DFT results

Task: estimate the r2SCAN result for Li4HfTi3Rh4Pb4 (P-43m) (remark: doubtful).
Answer: CBM effective mass 2.73 m_e

Q: What does r2SCAN give for YAgSTe (P21)?
A: The CBM effective mass is 0.46 m_e.

Q: What does r²SCAN+D3(BJ)-ATM give for a sheet of tin sesquioxide (C2/m, #12) (2-layer slab)?
A: The CBM effective mass is 0.50 m_e.

Task: estimate the HLE16 result for LiAlSiGeO6 (P2, #3).
Answer: CBM effective mass 0.67 m_e